DFT results

| Compound | Space group | Method | ρph(300 K) along the best-conducting direction (r2SCAN) [μΩ-cm] |
|---|---|---|---|
| Er4GeTe3 | Cmmm | r2SCAN | 30.68 |